First-principles data

Ba2Y2O5 in Pnma | r²SCAN | magnetization M 0.00 Bohr magnetons per atom
(0001) Ga4 Ge2 Hg2 Y3 surface in P-3m1 | r²SCAN | vacuum work function 4.27 eV
(20-1) Ni1 Si2 Sr2 surface in C2/m, no spin | r²SCAN | vacuum work function 2.38 eV
Cr2 O6 Pd1 in Cmmm | r²SCAN+U (remark: the magnetic order is undecided) | highest magnetic moment on any atom 1.95 Bohr magnetons | saturation magnetisation μ_0M_s 0.52 T | magnitude of the spin polarization at the Fermi level 83 % | energy gain of the FM state over the most stable alternative spin configuration 1 meV per magnetic atom
(0001) As1 Se2 Tl1 Zr2 surface in P-6m2 | r²SCAN+rVV10 | surface formation energy 0.39 J/m2
Cu1 Rb2 Se2 Ta1 Te2 in C2/c | r²SCAN+rVV10 | E_form -0.93 eV atom⁻¹
Ga12 O17 in C2/m | HSE | theoretical band-gap energy 3.71 eV
(12-2) As24 Be1 Mg15 P8 Si15 Sn1 surface in P1 | r²SCAN | surface formation energy 0.78 J/m2
Ta2O5 (tantalum(V) oxide) in Pmmn | r²SCAN | G-modulus 62 GPa | E-modulus 168 GPa [lab value: Ta2O5 (amorphous): Young's modulus = 140 GPa (film); Ta2O5 (phase not stated): shear modulus = 58 GPa (effective C44 of textured sputtered film, surface acoustic waves)]
spinel trihafnium tetranitride | r²SCAN | density ρ 10.63 g/cm^3 | energy relative to competing phases 22 meV atom⁻¹ | energy of cohesion 7.36 eV atom⁻¹ [lab value: Hf3N4 (cubic (c-Hf3N4), I-43d): density = 13.06 g/cm³]
Ac2 C1 N2 O2 in Cmce | DD-r²SCANH with spin-orbit coupling | offset of the lowest direct gap above the band gap computed with DD-r²SCANH 0.00 eV
fergusonite lanthanum orthoniobate in C2/c | GGA-PBEsol | E_form -3.21 eV atom⁻¹
ScTaN in P4/nmm | HSEsol | theoretical band-gap energy 0.00 eV
Na1 Rh1 Sn1 in Pnma | r²SCAN | G-modulus 22 GPa | E-modulus 61 GPa
MnAl (manganese aluminum) in P-1 | r²SCAN | B_0 95 GPa
Al4 Ni5 Se12 in P2/m | r²SCAN+rVV10 | E_form -0.62 eV atom⁻¹